[RPBE//rev-vdW-DF2] dissociation of adsorbed Si2H6 into adsorbed SiH3SiH2 and H on F-covered, Si-terminated tetragonal MoSi2(112) (16.9 F nm⁻²), A = 1.24 nm² (remark: not checked against measurements; the surface itself rearranges; the layer rearranges into a higher form than its reference, and a lower one may exist; the layer has a lower arrangement that the search missed; may include a further rebuilding of the surface): ΔEr (each adsorbed species calculated separately) = 1.22 eV
[rev-vdW-DF2] the reaction CH3OH* → CH3O* + H* on Ir(211) precovered with 9.1 CO per nm², 1.09 nm² cell (remark: not checked against measurements): ΔEr (each adsorbed species calculated separately) = 0.43 eV
[r²SCAN+rVV10] (101) surface of α-cristobalite SiO2 with 4.9 Q³ silanols per nm², reaction O-Al(iBu)2* + NH3 → O-Al(iBu)(NH2)* + isobutane (co-reactant's ligand exchange; following O-H* + Al(iBu)3 → O-Al(iBu)2* + isobutane; the grafted Al is bonded to one O and one OH of the surface), simulation cell of area 1.63 nm² (remark: not checked against measurements): reaction energy with reactants and products at infinite separation = -0.46 eV, reaction energy from separated reactants to separated products at the most favorable site found = -1.24 eV, ΔE (separated reactants → adsorbed products, before desorption) = -0.78 eV, volatile by-product desorption energy = 0.31 eV
[optB88-vdW//rev-vdW-DF2] the reaction AlH(CH3)2I* → Al(CH3)2I* + H* on Al/Cu-terminated θ-CuAl2(101) (remark: this method puts whole depositions too far uphill; a bond is so stretched that an adsorbate may be little more than its pieces; an adsorbate has partly split): ΔEr (each adsorbed species calculated separately) = 0.02 eV